Calculated properties

* β-gallium(III) oxide (C2/m, no. 12), C<sub>O</sub>, on the O site with 3 Ga neighbours at a mean 1.87 Å, net spin 0 μB at charge +2 and 1 μB at charge +1, in a metastable form at charge +2: HSE (remark: one charge is never the lowest (negative U); a lower electronic state was found; the host also self-traps holes; such barriers missed their lab check, and real ones can be far lower) classical capture barrier from the configuration-coordinate curves (hole capture at charge +1) 0.00 eV, Marcus capture barrier (hole capture at charge +1) 0.00 eV
* IrAl (Pm-3m, no. 221), off-center N on the Ir site: PBEsol + defect scattering theory (remark: not checked against measurements; may not be converged with the cell's size; spin-orbit coupling would change it) residual resistivity in the dilute limit 17.8 μΩ cm per at.%